r²SCAN+rVV10 run on tetragonal ZrO2:Ba,Nb (P42/nmc, 3.12% Ba and 6.25% Nb relative to all cations), stress-free, one quasi-random Zr29Nb2BaO64 cell (remark: not checked against measurements; the tetragonal cell is distorted, and is tetragonal only on average) finished: shortest pseudocubic lattice parameter = 5.101 Å, median of the three pseudocubic lattice parameters = 5.116 Å, longest pseudocubic lattice constant = 5.234 Å
optB88-vdW//rev-vdW-DF2 run on dissociation step *MoO(OH)Cl2 → *MoOCl2 + *OH on the (321) facet of Mo (remark: the same calculation in rev-vdW-DF2 missed its lab check; further bonds break past the saddle) finished: reaction barrier measured from the adsorbed reactant = 0.44 eV
LAK on r²SCAN geometries run on InGaZnO4 (amorphous, low density, 4.75 g/cm³), In atom (bonded to 4 O; to 5 O without the defect; 2.45 Å from the defect) at an O vacancy (charge 0; the missing O was bonded to 2 In and 1 Ga; nearest metals Ga at 1.6 Å, In at 1.8 Å, In at 2.4 Å, Ga at 3.4 Å and In at 3.6 Å) (remark: such values missed their lab check, which had only other elements; a learned potential made the glass) finished: ¹¹⁵In quadrupolar coupling constant C_Q = -202 MHz
HSE06 on r²SCAN geometries run on amorphous In-Ga-Zn-O (In:Ga:Zn = 3:1:1), O atom (bonded to 3 In and 1 Ga at 1.93 to 2.35 Å) (the higher in coupling of 2 such), defect-free, quenched sample 2 (remark: such values missed their lab check; a learned potential made the glass; the sign means little, as η is near 1) finished: ¹⁷O QCC (C_Q) = 1.23 MHz